Computed values

Task: estimate the r²SCAN result for interstitial hydrogen in amorphous indium aluminum zinc oxide (In:Al:Zn = 3:1:2) (charge -1, with H bonded to In at 1.82 Å, In at 1.90 Å, and 2.31 Å from the nearest O) (remark: a learned potential made the glass; this method's wavenumbers just missed their lab check).
Answer: frequency of the highest harmonic H mode 1806 cm⁻¹ and QB(H) -0.46 e

Task: estimate the r²SCAN result for interstitial hydrogen in amorphous indium gallium magnesium oxide (In:Ga:Mg = 1:1:1) (charge -1, with H bonded to In at 1.91 Å, In at 2.05 Å, and 2.61 Å from the nearest O) (remark: a learned potential made the glass; this method's wavenumbers just missed their lab check).
Answer: frequency of the highest harmonic H mode 1309 cm⁻¹ and QB(H) -0.47 e